Simulation summary

compound  case  theory  remark  log10 of the uptake rate on Mo(110) over that on SiO2 (250 °C)  log10 of the uptake rate on Mo(110) over that on SiO2 (400 °C)  log10 of the uptake rate on Mo(110) over that on SiO2 (550 °C)
bare Mo(110) versus amorphous SiO2 with 4.1 OH per nm²  initial uptake of MoOCl4 with no inhibitor, precursor at 10 Pa  transition-state theory on r2SCAN+rVV10 (no better than guessing on published processes)  this method missed its lab check on sticking probabilities; first steps on ideal surfaces, not a film's selectivity; one patch of a glass that a learned potential made; the slab has a lower form; this approach missed its lab check on selectivity; uptake on Mo(110) may be too high  1.2  1.8  2.3